Formula & Symmetry & Theory & Result \\
\hline
Ba₂PdAu₃Ga₄ & P4̄m2, tetragonal & WC & density of states N(E) averaged over approximately EF ± 0.2 eV 0.522 states/eV per atom \\
Y₂PdZn & P4/mmm, tetragonal & WC & density of states N(E) averaged over approximately EF ± 0.2 eV 0.642 states/eV per atom; mean Fermi velocity ⟨vF⟩ 4.387 10⁵ m/s \\